DFT results

BEEF-vdW on rev-vdW-DF2 geometries run on clean Re(0001), ordered monolayer of the amine C6H7N (R-NH2 → RNH2*, R = phenyl), surface density 5.08 molecules per nm², 2 in each cell (remark: not checked against measurements) finished: bare-substrate work function = 5.23 eV
rev-vdW-DF2 run on clean Ti(0001), ordered monolayer of the phosphonic acid C18H39O3P (R-PO(OH)2 → RPO3H* + ½ H2, R = octadecyl), surface density 4.49 molecules per nm², 1 in each cell (remark: not checked against measurements; r2SCAN+rVV10's magnetism here may be an artefact) finished: bare-substrate work function = 4.59 eV
rev-vdW-DF2 run on bare θ-TaN(0001), ending in Ta, ordered monolayer of the carboxylic acid C9H18O2 (R-COOH → RCOO* + ½ H2, R = octyl), surface density 3.84 molecules per nm², 2 in each cell (remark: not checked against measurements) finished: bare-substrate work function = 5.29 eV
optB88-vdW on rev-vdW-DF2 geometries run on clean RuAl(110) surface, ordered monolayer of the phosphonic acid C11H25O4P (R-PO(OH)2 → RPO3H* + ½ H2, R = 11-hydroxyundecyl), surface density 3.19 molecules per nm², 2 in each cell (remark: not checked against measurements; r2SCAN+rVV10's magnetism here may be an artefact; noisy by about 0.05 eV) finished: bare-substrate work function = 4.92 eV
optB88-vdW on rev-vdW-DF2 geometries run on bare Pt(111), ordered monolayer of the amine C4H11N (R-NH2 → RNH2*, R = butyl), 4.28 molecules per nm², 2 per cell (remark: not checked against measurements; noisy by about 0.05 eV) finished: bare-substrate work function = 5.99 eV
optB88-vdW on rev-vdW-DF2 geometries run on clean Al(111), ordered monolayer of the alcohol C10H5F17O (R-OH → RO* + ½ H2, R = 1H,1H,2H,2H-perfluorodecyl), surface density 2.9 molecules per nm², 1 in each cell (remark: not checked against measurements; noisy by about 0.05 eV) finished: bare-substrate work function = 4.20 eV
optB88-vdW on rev-vdW-DF2 geometries run on clean NiAl(110) surface, ordered monolayer of the carboxylic acid C13H23F3O2 (R-COOH → RCOO* + ½ H2, R = 12,12,12-trifluorododecyl), surface density 3.46 molecules per nm², 2 in each cell (remark: not checked against measurements; noisy by about 0.05 eV) finished: bare-substrate work function = 4.88 eV
rev-vdW-DF2 run on bare Cu(100), ordered monolayer of the thiol C6HF5S (R-SH → RS* + ½ H2, R = pentafluorophenyl), 3.94 molecules per nm², 2 per cell (remark: not checked against measurements) finished: bare-substrate work function = 4.84 eV
r²SCAN+rVV10 on rev-vdW-DF2 geometries run on clean Ir(111), ordered monolayer of the phosphonic acid C18H39O3P (R-PO(OH)2 → RPO3H* + ½ H2, R = octadecyl), surface density 4.49 molecules per nm², 2 in each cell (remark: not checked against measurements) finished: bare-substrate work function = 5.64 eV
optB88-vdW on rev-vdW-DF2 geometries run on clean Nb(110), ordered monolayer of the thiol C18H38S (R-SH → RS* + ½ H2, R = octadecyl), surface density 5.21 molecules per nm², 2 in each cell (remark: not checked against measurements; noisy by about 0.05 eV) finished: bare-substrate work function = 4.70 eV